Calculated properties

At the DD-PBE0 on HSE06 geometries level, a pair made of a Sn substitutional on Hf and a Nb substitutional on Hf in monoclinic hafnium oxide (P21/c) (charge 0, spin 1/2, about C1 symmetry, nucleus: Nb with 7 O at 1.98 to 2.27 Å, part of the defect and with the most spin) (remark: transition-metal guests' couplings missed their lab check; the orbital term is left out, and may be large) shows a dipolar ⁹³Nb hyperfine coupling T (A∥ = A_iso + 2T) of 109 MHz.